With r²SCAN+rVV10, we obtain for tetragonal gallium bismuth antimonide Ga2BiSb (space group I-42d, no. 122) a volume of 30 Å³/atom.
With DFT (r2SCAN), we obtain for tetragonal Mn2Ga3 intermetallic (space group I4/mmm, no. 139) a volume of 15 Å³/atom.
Calculations on CdSb2S4 (space group C2/m) with hybrid DFT (HSE06) yield a volume of 28 Å³/atom.
Calculations on TiPt2Cu (space group I4/mmm) with DFT (r2SCAN) yield a volume of 14 Å³/atom.